Simulation summary

crystal, functional, remark, segregation energy from its most stable site in bulk Rh (negative if bound) [eV]
Ta diffusion along the Σ7 (321)[-111] symmetric tilt grain boundary in fcc Rh, RPBE, the same calculation in r2SCAN missed its lab check, -0.05